The point defect Fe_Ga in beta-gallium oxide [C2/m] (charge -1, spin 2, on the Ga site with 6 O at a mean 2.00 Å, about Cs symmetry, nucleus: Ga with 4 O at 1.80 to 1.88 Å, 3.28 Å from the atom with the most spin, mean of 2 alike) was studied in HSE06, where its CQ(⁶⁹Ga) equals -21.8 MHz, its quadrupole asymmetry parameter equals 0.57, its ∫(ρ↑ − ρ↓) dV over the atom's Voronoi cell equals 0.002 electrons, its net p-electron spin within the atom's projector augmented-wave sphere equals 0.001 electrons and its d-projected spin magnetization within the atom's PAW sphere equals 0.001 electrons.
Within r2SCAN on HSE06 geometries, the Zn_Ga–Zn_Ga complex in hexagonal gallium nitride (charge -1, spin 1/2, about Cs symmetry, nucleus: Ga with 4 N at 1.93 to 1.95 Å, 1.93 Å from the atom with the most spin) is found to have a CQ(⁶⁹Ga) of -4.67 MHz and a ∫(ρ↑ − ρ↓) dV over the atom's Voronoi cell of -0.004 electrons.